First-principles data

* orthorhombic Ir3CoCu2Al6 (space group Pmm2, #25): PBEsol electronic DOS in a window of about ±0.4 eV centered on the Fermi energy 0.379 states/eV per atom, spin polarization near EF -3.22 %, largest on-site spin moment 0.356 μ_B
* tetragonal PtAg5 (space group P4/mmm, #123), neutral silver vacancy defect (site 3 of 3), 24-atom cell: HSE12s electronic DOS in a window of about ±0.4 eV centered on the Fermi energy 0.267 states/eV per atom
* triclinic ordered Ge2.5Si2.5C (space group P1, #1), neutral germanium vacancy defect (site 1 of 5), 48-atom cell: r²SCAN+SOC electronic DOS in a window of about ±0.4 eV centered on the Fermi energy 0.133 states/eV per atom
* orthorhombic LaCoC2 (space group Amm2, #38), ruthenium-for-cobalt substitution, 1 in 8: r2SCAN electronic DOS in a window of about ±0.4 eV centered on the Fermi energy 0.420 states/eV per atom